DFT (r2SCAN) predicts that Sc2Zr4GaC4Br in P63/mmc has a density of 5.76 g/cm³, a cohesive energy of 6.49 eV/atom and a states at Fermi level of 0.208 per eV per atom.

DFT (r2SCAN) predicts that C5Hf4Ta in R-3m has a density of 13.02 g/cm³, an energy above competing phases of 12 meV/atom, a cohesive energy of 8.17 eV/atom and a states at Fermi level of 0.18 per eV per atom.

DFT (r2SCAN) predicts that Mg3N7Zr4 in I4/mmm has a density of 5.55 g/cm³, an energy above competing phases of 25 meV/atom, a cohesive energy of 6.03 eV/atom and a states at Fermi level of 0.10 per eV per atom.

r²SCAN+rVV10 predicts that cadmium tin diarsenide in Cmmm has a density of 5.34 g/cm³, an energy above competing phases of 82 meV/atom, a cohesive energy of 2.83 eV/atom and a states at Fermi level of 0.01 per eV per atom. Experimentally, CdSnAs2 (chalcopyrite, I-42d) has a density of 5.72 g/cm³.

DFT (r2SCAN) gives Co3GaMn2 in Cmmm a density of 8.36 g/cm³, an energy above competing phases of 45 meV/atom, a cohesive energy of 4.08 eV/atom and a states at Fermi level of 0.43 per eV per atom.

r²SCAN+rVV10 predicts that Cu3Ir3RuTe16Zn in R-3 has a density of 8.76 g/cm³, an energy above competing phases of 61 meV/atom, a cohesive energy of 3.68 eV/atom and a states at Fermi level of 0.34 per eV per atom.

DFT (r2SCAN) predicts that Br2Cl2GeMg2Se in P3m1 has a density of 3.36 g/cm³, an energy above competing phases of 31 meV/atom and a cohesive energy of 3.37 eV/atom.

r²SCAN+rVV10 gives Lu5S2Se6 in P4_332 a density of 6.82 g/cm³, an energy above competing phases of 92 meV/atom, a cohesive energy of 5.47 eV/atom and a states at Fermi level of 0.41 per eV per atom.